DFT results

Compound, Space group, Case, Functional, Remark, Result
AlHSc3, "Pm-3m, No. 221", (211) surface, r2SCAN+rVV10, -, E_surf 1.5 J m⁻²
TmNi2P2, Pnma, (001) surface, DFT (r2SCAN), -, r2SCAN molecular adsorption energy of CH4 -0.29 eV
Ir3Si, "I4/mcm, No. 140", (112) surface, DFT (r2SCAN), -, WF 5.1 eV
"ZnTe:As (N_As = 10^18.35 cm⁻³, T_growth = 950 °C, anion share = 0.42)", -, -, r2SCAN, an upper limit, log10 of the compensating charge concentration in cm⁻³ 12
germanium in silicon (001) strained by −2% and exposed to selenium at Δμ = −0.17 eV, -, -, r2SCAN, -, γ 0.492 J m⁻²; potential at the clearing threshold -1.03 eV; distance to the nearest phase boundary 0.86 eV; segregation energy ΔE_seg -0.0222 eV
zinc-blende Ge0.5Si0.5, -, (210) surface, r2SCAN+rVV10, -, ionization potential (IP) 4.9 eV
"HfO2: monoclinic HfO2 with 1 F, 1 La and 1 O added, and 1 Hf removed, in charge state −2, structure d68895", -, -, PBEsol, -, net change in energy since the start 1.08 eV
KO2Sc, "R-3m, No. 166", -, DFT (r2SCAN), -, r2SCAN electronic dielectric constant 3.60